DFT-r2SCAN run on SrPdSn in P21/c finished: abs. cross section per particle volume (small sphere in water, 400–700 nm) = 24 μm²/μm³, abs. cross section per particle volume (small sphere in water, 700–1350 nm) = 5.5 μm²/μm³
r²SCAN+U run on FrBa₂Ni₂F₉ in R3m, no. 160 finished: average Fr Bader charge = 0.94 e, average Ba Bader charge = 1.74 e, average Ni Bader charge = 1.47 e, average F Bader charge = -0.82 e
DFT-r2SCAN run on TiMoPd₆ in Pmm2, no. 25 finished: C44 = 70.3 GPa, C55 = 63.4 GPa, C66 = 35.6 GPa
DFT-r2SCAN run on BaAuSn2 in C2/c finished: Ba 5d contribution to N(E_F) in states per eV per Ba atom = 0.32, Au 5d contribution to N(E_F) in states per eV per Au atom = 0.10, Sn 5s contribution to N(E_F) in states per eV per Sn atom = 0.036, Sn 5p contribution to N(E_F) in states per eV per Sn atom = 0.40
DFT-r2SCAN run on KAg₂Be₂F₇ in R32, no. 155 finished: Be-site V_zz = 0.47 ×10²¹ V/m², Be-site field-gradient asymmetry parameter = 0.00, magnitude of e²qQ/h at the Be site = 0.601 MHz, highest ν_NQR(Be) = 0.300 MHz
r²SCAN+rVV10 run on Ca₆Br₅Cl₇ in Amm2, no. 38 finished: a-axis electron effective mass = 0.62 m0, effective mass of electrons along the crystallographic c axis = 0.75 m0, electron effective mass along [010] = 1.5 m0
DFT-r2SCAN run on HfCoP in Pnma, no. 62 finished: CIE L* = 76, CIELAB a* = 3, b* coordinate in CIELAB colour space = 4, CIELAB chroma C* = 5
DFT-r2SCAN run on Pd₅CuSn₂ in Pbam, no. 55 finished: modulus of rigidity = 47.6 GPa, tensile modulus = 130 GPa, Poisson's coefficient ν = 0.36, theoretical density = 11 g/cm³, inverse volume compressibility = 160 GPa, A_U = 0.49
DFT-r2SCAN run on SrAg₃Au in I4mm, no. 107 finished: unscreened intraband plasma energy = 5.25 eV, minimum unscreened plasma energy over polarizations = 4.87 eV, ħω of the lowest plasmon = 7.58 eV, localised surface plasmon Q factor (−ε_1/ε_2) for 633 nm light = 0.57, total solar absorptance of an opaque surface = 30 %, T_vis of a 10 nm film = 39 %
DFT-r2SCAN run on Ca2Au3Zn5 in P-4m2 finished: Ca-site V_zz = 2.00 ×10²¹ V/m², Ca-site field-gradient asymmetry parameter = 0.22, magnitude of e²qQ/h at the Ca site = 1.98 MHz, highest ν_NQR(Ca) = 0.421 MHz
r²SCAN+rVV10 run on CrW₂Se₂S₄ in R3m, no. 160 finished: bulk-to-shear modulus ratio = 1.50, compressional wave velocity = 3.78 km/s, transverse wave speed c_T = 2.25 km/s, average acoustic velocity = 2.49 km/s, Debye temperature T_D = 279 K, minimum phonon thermal conductivity = 0.65 W/(m·K)
DFT-r2SCAN run on TlAgPbF₆ in P4₂nm, no. 102 finished: mean atoms-in-molecules (AIM) basin volume for Tl = 15.7 Å3, mean atoms-in-molecules (AIM) basin volume for Ag = 20.9 Å3, mean atoms-in-molecules (AIM) basin volume for Pb = 22.6 Å3, mean atoms-in-molecules (AIM) basin volume for F = 16.8 Å3
r²SCAN+U+rVV10 run on Cr₃Cl₅F in Cmmm, no. 65 finished: effective mass of electrons along the crystallographic c axis = 1.6 m0
DFT-r2SCAN run on Nb2Pd8Pt in C2/m finished: Nb-site V_zz = -0.79 ×10²¹ V/m², Nb-site field-gradient asymmetry parameter = 0.47, magnitude of e²qQ/h at the Nb site = 6.12 MHz, highest ν_NQR(Nb) = 1.00 MHz
DFT-r2SCAN run on La₈Te in P-62m, no. 189 finished: Te-site V_zz = -11.0 ×10²¹ V/m², Te-site field-gradient asymmetry parameter = 0.00
DFT-r2SCAN run on Sc₃Au₄Al₇ in C2/m, no. 12 finished: unscreened intraband plasma energy = 3.57 eV, minimum unscreened plasma energy over polarizations = 2.57 eV, ħω of the lowest plasmon = 14.93 eV, localised surface plasmon Q factor (−ε_1/ε_2) for 633 nm light = 0.15, total solar absorptance of an opaque surface = 40 %, T_vis of a 10 nm film = 24 %
DFT-r2SCAN run on Y₂Ru₃Pd in R-3m, no. 166 finished: intraband plasma frequency = 3.45 eV, root mean square (RMS) electron velocity on the Fermi surface = 4.20 ×10⁵ m/s, interconnect figure of merit ρλ = 19.9 ×10⁻¹⁶ Ω m², minimum unscreened plasma frequency = 1.26 eV, max. plasma freq. = 4.13 eV, resistivity–mean free path product along the best axis = 14.1 ×10⁻¹⁶ Ω m²
DFT-r2SCAN run on GdCmV₂O₈ in I-4m2, no. 119 finished: minimum V–O interatomic distance = 1.71 Å, minimum Gd–O interatomic distance = 2.36 Å, nearest-neighbour distance d(Cm–O) = 2.37 Å
DFT-r2SCAN run on Pr₃Tl in Pm-3m, no. 221 finished: Pr 5d contribution to N(E_F) in states per eV per Pr atom = 1.11, Tl 6s contribution to N(E_F) in states per eV per Tl atom = 0.005, Tl 6p contribution to N(E_F) in states per eV per Tl atom = 0.47
r²SCAN+rVV10 run on C₆H₈N₂ in P2₁/c, no. 14 finished: bulk-to-shear modulus ratio = 1.93, compressional wave velocity = 3.95 km/s, transverse wave speed c_T = 2.18 km/s, average acoustic velocity = 2.43 km/s, Debye temperature T_D = 356 K, minimum phonon thermal conductivity = 1.1 W/(m·K)
DFT-r2SCAN run on MnRu₆Ga₅ in Cmmm, no. 65 finished: intraband plasma frequency = 3.55 eV, root mean square (RMS) electron velocity on the Fermi surface = 2.95 ×10⁵ m/s, interconnect figure of merit ρλ = 13.3 ×10⁻¹⁶ Ω m², minimum unscreened plasma frequency = 3.30 eV, max. plasma freq. = 4.00 eV, resistivity–mean free path product along the best axis = 10.5 ×10⁻¹⁶ Ω m²
DFT-r2SCAN run on K3NaCe2O6 in C2/m finished: a-axis electron effective mass = 17 m0, electron effective mass along [010] = 18 m0
DFT-HSE06 run on Rb₂CdI₂Cl₂ in I4/mmm, no. 139 finished: theoretical E_gap = 3.40 eV
DFT-r2SCAN run on La₅Sn₃O in P6₃/mcm, no. 193 finished: mean atoms-in-molecules (AIM) basin volume for La = 24.9 Å3, mean atoms-in-molecules (AIM) basin volume for Sn = 41.4 Å3, mean atoms-in-molecules (AIM) basin volume for O = 15.1 Å3